compound  symmetry  case  method  remark  result
CSe<sub>2</sub>  P4<sub>2</sub>/mnm  -  HLE16  doubtful  harmonic mean of the directional hole effective masses 1.299 m₀
CH6BF4N3  R3m  at 3 GPa  r²SCAN+D3(BJ)  -  harmonic mean of the directional hole effective masses 2.917 m₀
NaScBi2O6  R3  -  DFT (PBEsol)  doubtful  harmonic mean of the directional hole effective masses 1.662 m₀
NaPuCO₅  P6₃/mmc  (112̄0) plane strained biaxially by +2.4%  DFT (PBEsol)  doubtful  harmonic mean of the directional hole effective masses 9.121 m₀
dolomite-type MgCdC<sub>2</sub>O<sub>6</sub>  R-3  -4.5% uniaxial strain along [11-20]  hybrid DFT (HSE06)  doubtful  harmonic mean of the directional hole effective masses 2.486 m₀
ferroelectric orthorhombic ZrO<sub>2</sub>  -  +1.5% shear strain between [010] and [100]  DFT (r2SCAN)  -  harmonic mean of the directional hole effective masses 1.959 m₀; total energy per atom referenced to zero strain 0.980 meV atom⁻¹; stress in shear 1.843 GPa
CsKNa2Mg4As4  I4mm  -  DFT (PBEsol)  -  harmonic mean of the directional hole effective masses 0.605 m₀
SrCaTeO<sub>5</sub>  P1  -  DFT (PBEsol)  doubtful  harmonic mean of the directional hole effective masses 3.257 m₀
MgMn<sub>2</sub>NbO<sub>6</sub>  P1  -  vdW-DF-cx  doubtful  harmonic mean of the directional hole effective masses 4.787 m₀
MgCd<sub>2</sub>ZnSe<sub>4</sub>  P-42m  -  DFT (PBEsol)  -  harmonic mean of the directional hole effective masses 0.249 m₀; isotropic shear modulus μ (Hill approximation) 17.63 GPa; VRH Young's modulus 47.69 GPa; elastic modulus C<sub>11</sub> 68.85 GPa; elastic modulus C<sub>12</sub> 46.89 GPa
Cd<sub>2</sub>Zn<sub>2</sub>TeS<sub>3</sub>  Cm  -  GLLB-SC  -  harmonic mean of the directional hole effective masses 0.316 m₀
Fe<sub>4</sub>Sb<sub>4</sub>Se<sub>3</sub>S  P1  -  DFT (PBEsol)  doubtful  harmonic mean of the directional hole effective masses 0.827 m₀
Sn3Ge3Cl16  P1  +1.5% uniaxial strain along [100]  rVV10  -  harmonic mean of the directional hole effective masses 1.449 m₀; total energy per atom referenced to zero strain 0.552 meV atom⁻¹; stress along the uniaxial loading direction (positive for tension) 0.413 GPa
Ca<sub>3</sub>In<sub>2</sub>As<sub>4</sub>  C2/m  -  r²SCAN+SOC  -  harmonic mean of the directional hole effective masses 0.505 m₀
ordered Mg<sub>0.75</sub>Hg<sub>0.25</sub>S  Pmm2  -  DFT (r2SCAN)  doubtful  harmonic mean of the directional hole effective masses 0.906 m₀
Pb<sub>3</sub>Sn<sub>3</sub>SSe<sub>5</sub>  P3m1  -  TPSS  doubtful: the gap is so narrow that the bands may be inverted  harmonic mean of the directional hole effective masses 0.220 m₀